Simulation summary

formula; symmetry; method; remark; E_form [eV/atom]
MoSSe; Cm; PET-OMAD-S (machine-learned potential); doubtful: it includes the strain energy of another functional's geometry; -0.84
ordered Cs0.25K0.25Rb0.5I0.5Br0.5; I-4m2; PBEsol+D3(BJ); -; -1.89
ordered Sn0.5Si0.5O2; P2; PBEsol+D3(BJ); doubtful: it includes the strain energy of another functional's geometry; -2.13
AlIn2NP2; Pm; MACE-MPA-0 (machine-learned potential); -; -0.23